Q: What does DFT-PBEsol give for the (010) facet of HfZr$_5$N$_6$ (hafnium zirconium nitride) (C2/m, no. 12) (4.8 Å thick film)?
A: The density of states within about 0.2 eV of the Fermi level is 0.655 states/eV per atom.